Calculated properties

rhombohedral NaTlO2(10-14) covered by delafossite PtCoO2(0001) by r2SCAN+rVV10 => minimum distance across the interface d_min 2.03 angstrom, interface dipole Δ 1.71 eV
monolayer antimonene on Zr(10-10) by r2SCAN+rVV10 with HSE06 band edges (remark: the sheet didn't stay whole; this method failed a lab check: a barrier's change between two contacts, against spectra) => n-type Schottky barrier height 1.22 eV, p-type Schottky barrier height 0.254 eV